First-principles data

At the r2SCAN+U level, monoclinic FeMnF8 (space group C2/m) shows a mass density of 3.62 g/cm³ and an E_compound − E_competing phases of 28 meV/atom.

According to PBE0, monoclinic KScS2O8 (space group Cm) has a formation energy per atom of -2.0 eV/atom.

According to r2SCAN, monoclinic MnCuY2O6 (space group P2_1/c) has a highest magnetic moment on any atom of 2.48 μ_B, a μ_0M_s of 0.21 T and a ferromagnetic stabilization energy relative to the lowest competing magnetic order of -8 meV per magnetic atom.

At the r2SCAN+rVV10 level, monoclinic MoCl2F (space group C2/m) shows a cell volume per atom of 20 Å³ per atom.

According to r2SCAN, tetragonal MnMgTe2 (space group P4/nmm) has a formation energy per atom of -0.8 eV/atom.

According to r2SCAN+U, Na2Zn2Ti2O7 (space group P1) has a total magnetic moment per atom of 0.0 μB per atom.

At the PBE level, orthorhombic Re2P (space group Pnma) shows a rigidity modulus of 185 GPa and a Young modulus of 460 GPa.

At the HSE06 level, orthorhombic BiCaO2I (space group Amm2) shows a calculated E_gap of 2.8 eV.

At the r2SCAN+rVV10 level, hexagonal NiCrAs (space group P-62m) shows a rigidity modulus of 71 GPa and a Young modulus of 182 GPa.

At the r2SCAN+rVV10 level, CsK2LaCl6 (space group Fm-3m) shows a formation energy per atom of -2.3 eV/atom.

According to PBE, rhombohedral Tl3AsSe3 (space group R3m) has a total magnetic moment per atom of 0.0 μB per atom.

According to r2SCAN, triclinic MnPtC3N3 (space group P-1) has a total magnetic moment per atom of 0.0 μB per atom.

According to r2SCANh, orthorhombic ZnGeN2 has a total magnetic moment per atom of 0.0 μB per atom.

At the r2SCAN+rVV10 level, Bi2VTe4 (space group R-3m) shows a highest magnetic moment on any atom of 2.70 μ_B, a μ_0M_s of 0.16 T and a ferromagnetic stabilization energy relative to the lowest competing magnetic order of 0.0 meV per magnetic atom.

According to r2SCAN+rVV10, triclinic Ti3Pb2Rb4O7 (space group P-1) (no spin) has a formation energy per atom of -2.4 eV/atom.

At the r2SCAN level, tetragonal ZrYGe (space group P4/nmm) shows a calculated E_gap of 0.0 eV.

According to r2SCAN+U, NiSi(BO3)2 (space group R-3) has a formation energy per atom of -2.5 eV/atom.

At the r2SCAN+rVV10 level, trigonal Y2O2CN2 (space group P-3m1) shows a mass density of 4.30 g/cm³, an E_compound − E_competing phases of -65 meV/atom and an atomisation energy per atom of 6.97 eV/atom.

At the r2SCAN+rVV10 level, orthorhombic CoRbGe2O6 (space group Cmcm) shows a formation energy per atom of -1.8 eV/atom.

According to r2SCAN, rhombohedral Mo2Nb2N3 (space group R-3m) (no spin) has a formation energy per atom of -0.9 eV/atom.

At the DD-RSH-CAM level, monoclinic LiBH4 (space group P2_1) shows a calculated E_gap of 10.2 eV.

In the lab, SnBi2Te4 (R-3m) shows a formation enthalpy of -170.5 kJ/mol, or -0.2524 eV/atom (298 K, EMF). According to PBE, rhombohedral SnBi2Te4 (space group R-3m) has a formation energy per atom of -0.3 eV/atom.

At the r2SCAN+rVV10 level, rhombohedral RbCsO (space group R3m) shows a vacuum level offset ΔE_vac between the two sides of an isolated layer of 0.38 eV.

At the PBE level, L21 Fe2MnP shows a mass density of 7.69 g/cm³, an E_compound − E_competing phases of 179 meV/atom, an atomisation energy per atom of 4.54 eV/atom and a density of states at the Fermi energy of 0.76 per eV per atom.